r2SCAN+rVV10 run on Sb2Te3(0001) covered by BaCu2Se2(101) finished: separation work = 0.404 J/m^2, smallest cross-interface atomic separation = 2.65 angstrom, interfacial dipole = 0.0767 eV
r2SCAN+rVV10 run on Pnma Ir3Si4(100) on I4/mmm MoSi2(001) finished: separation work = 3.32 J/m^2, smallest cross-interface atomic separation = 2.27 angstrom, contact potential difference Φ(Ir3Si4) − Φ(MoSi2) = -0.175 eV
r2SCAN+rVV10 run on P63/mmc Zr2InN(0001) on Im-3m Ta(110) finished: separation work = 4.52 J/m^2, smallest cross-interface atomic separation = 2.80 angstrom, contact potential difference Φ(Zr2InN) − Φ(Ta) = -0.410 eV
r2SCAN+rVV10 run on NiSi(001) covered by ScSi(001), lattice match 2 finished: separation work = 2.95 J/m^2, smallest cross-interface atomic separation = 2.26 angstrom, contact potential difference Φ(ScSi) − Φ(NiSi) = -0.904 eV
r2SCAN+rVV10 run on t-HfO2(001) covered by NdBO3(101) finished: separation work = 1.70 J/m^2, smallest cross-interface atomic separation = 1.54 angstrom, interfacial dipole = -1.34 eV
r2SCAN+rVV10 run on Cu(111) covered by Ti2AlC(0001), lattice match 2 finished: separation work = 4.29 J/m^2, smallest cross-interface atomic separation = 2.50 angstrom, contact potential difference Φ(Ti2AlC) − Φ(Cu) = -0.214 eV
r2SCAN+rVV10 run on NbGa3(112) covered by tetragonal MoO2(100) finished: separation work = 1.37 J/m^2, smallest cross-interface atomic separation = 1.97 angstrom, contact potential difference Φ(MoO2) − Φ(NbGa3) = 1.98 eV
r2SCAN+rVV10 run on P42/mnm ZnF2(100) on P4mm BaTiO3(110) finished: separation work = 1.78 J/m^2, smallest cross-interface atomic separation = 1.93 angstrom, interfacial dipole = 1.07 eV
r2SCAN+rVV10 run on Nb2Se9(010) covered by Al(111), lattice match 2 (remark: this method failed a lab check: work of separation) finished: separation work = 0.987 J/m^2
r2SCAN+rVV10 run on Ta3N5(001) covered by CaNb2O4(010) finished: separation work = 1.95 J/m^2, smallest cross-interface atomic separation = 2.12 angstrom, interfacial dipole = -0.964 eV
r2SCAN+rVV10 run on SnO2(100) covered by CaHBr(001) finished: separation work = 0.198 J/m^2, smallest cross-interface atomic separation = 3.08 angstrom, interfacial dipole = -0.315 eV
r2SCAN+rVV10 run on KMgF3(100) covered by CaCN2(01-12) finished: separation work = 0.788 J/m^2, smallest cross-interface atomic separation = 2.23 angstrom, interfacial dipole = -0.238 eV